Computed values

r²SCAN predicts that a (121)-oriented Fe5CoAl6 surface (P2/m) has a work function φ of 4.66 eV.

r²SCAN+rVV10 gives NdCrB4 (Pbam) an elastic shear modulus of 192 GPa and a Young modulus of 434 GPa.

the study of a defect (r²SCAN, against HSE06's band edges) gives a chlorine interstitial defect in ordered CuAlSe1.5S0.5 (C2) an E_f(defect) at EF = (EV + EC)/2 for the most favorable chemical potentials of 2.83 eV and an interstitial formation energy at mid-gap (elemental reference) of 1.32 eV.

r²SCAN gives CuSn12Si16As3 (P1) a formation energy per atom of 0.13 eV per atom.

HSE06 predicts that Sr23SnNb4O32 (Cm) has a formation energy per atom of -2.72 eV per atom.

G₀W₀@HSE06 with spin-orbit coupling gives ordered Hf0.9375Ti0.0625O2 (Im-3m) (start: HSE06) a calculated electronic band gap of 4.12 eV.

r²SCAN+rVV10 predicts that Hf4CN3 (R-3m) has a formation energy per atom of -1.80 eV per atom.

evGW0 from r²SCAN predicts that YMoN3 (C2/c) has an evGW0 direct band gap of 3.39 eV.

r²SCAN gives the (100) surface of Ba8W7N24Te (P1) (remark: may be polar) a specific surface energy of 0.46 J m⁻².

G₀W₀@r²SCAN gives Ge3Se2S (Pnma) (start: r²SCAN) a minimum direct G0W0 band gap (r2SCAN starting point) of 1.70 eV and a smallest vertical gap minus band gap by single-shot GW on r2SCAN orbitals of 0.00 eV.

HSE06 with spin-orbit coupling gives AgInSiSe4 (I-4) a calculated electronic band gap of 2.22 eV.

r²SCAN gives Sr2Bi2O5 (Pnma) a net magnetic moment μ of 0.00 μB/atom.

the study of a defect (r²SCAN+rVV10, against HSE06's band edges) gives a fluorine interstitial defect in ordered Mg0.75Hg0.25Te (P-43m) an E_f(defect) at EF = (EV + EC)/2 for the most favorable chemical potentials of 1.08 eV and an interstitial formation energy at mid-gap (elemental reference) of -3.74 eV.

r²SCAN gives GdNi2Hg (Pmma) (remark: the magnetic order is undecided) a net magnetic moment μ of 0.00 μB/atom.

r²SCAN predicts that a (211)-oriented Y2CdIn surface (Fm-3m) has a work function φ of 3.40 eV.

r²SCAN gives YBi15O24 (Pm) a formation energy per atom of -1.42 eV per atom.

r²SCAN+rVV10 gives In27P26N (F-43m) a calculated density of 4.81 g cm⁻³, an energy above the lowest-energy combination of other phases of 23 meV atom⁻¹ and a cohesion energy of 3.45 eV per atom.

r²SCAN gives a dilute In solute in Ir3Si2 (P-3m1) an In solution energy E_sol of 1.28 eV, an enthalpy of dissolution per In atom at saturation of 1.70 eV and a volume change per In solute atom of 10.0 Å³.

r²SCAN+rVV10 gives NbRuP (Pnma) a cell volume per atom of 14.0 Å3/atom.

r²SCAN predicts that monocalcium aluminate (P21) has a hydrogenic donor binding energy of 128.5 meV, a donor Bohr radius of 6.9 angstrom and a static dielectric constant for point-charge screening of 8.6.

r²SCAN+rVV10, against HSE06's band edges gives substitutional antimony on the zinc site in ordered Cd0.2Zn0.8Te0.8Se0.2 (Imm2) a depth of the donor charge transition level from the CBM of 0.76 eV and an energy separation between the deepest defect level and the nearest band edge of 0.76 eV.

r²SCAN+rVV10 gives Pb2BrClF2 (P4mm) a bulk modulus K of 52 GPa.

r²SCAN predicts that DyPdAuSi2 (I-4m2) has a formation energy per atom of -0.81 eV per atom.

r²SCAN predicts that the (100) surface of Cu3VO6 (Cmc21) (against: InP) has an E_vac − E_VBM (semilocal DFT) of 6.97 eV, an electron affinity Eea calculated with a semilocal XC functional of 6.23 eV, an E_CBM − E_CBM(InP) at the semi-local DFT level of -1.89 eV, a semilocal valence band offset (hole barrier) from InP of 1.60 eV and a semilocal min(CBO, VBO) vs. InP of -1.89 eV.